{"formula": "TaN(100) (cubic, clean, distorted)", "case": "surface Ta atom (bonded to 5 N, and to O of the adsorbate; 0.6 Å below the adsorbate-free surface's top heavy atom; one of 2 alike) beside intact adsorbed acetic acid, adsorbate coverage of 0.65 per nm²", "xc": "RPBE ΔSCF on r2SCAN+rVV10 geometries", "remark": "its lab check passed, but had no case like this; the thin slab distorts; the surface is metastable, as it has a lower form; the slab is probably too thin, so it may be 0.4 eV off; its calibration, in a metal, may not carry over; at best metastable, as a reacted form is lower", "binding energy Eb of the tantalum 4f7/2 level with respect to the Fermi energy after calibration to one experimental line [eV]": 23.81}